Simulation summary

Ni3Pt4Cu in P4/mmm, No. 123 | r2SCAN | mean density of states in a window of roughly ±0.2 eV centred on E_F: 0.865 states/eV per atom | near-E_F spin polarization: -58.19 % | maximum site-projected spin moment: 1.014 μ_B
PbGe3 in P-4m2, on the lattice of SnGe3 | SCAN | mean density of states in a window of roughly ±0.2 eV centred on E_F: 0.079 states/eV per atom
La3Zn2Hg4 in C2/m, No. 12 | vdW-DF3-opt1 | mean density of states in a window of roughly ±0.2 eV centred on E_F: 0.740 states/eV per atom
NbRu2Li in Fm-3m, on the lattice of NbRu2Zn | r2SCAN-L | mean density of states in a window of roughly ±0.2 eV centred on E_F: 0.883 states/eV per atom | Fermi-surface average of v_F: 3.650 10⁵ m/s